First-principles data

formula	space group	theory	r2SCAN gap without the coupling [eV]
Bi2O6SnSr	R3, No. 146	r²SCAN	3.39
C3H15Mo3N3S4	P-1, No. 2	r²SCAN	0.65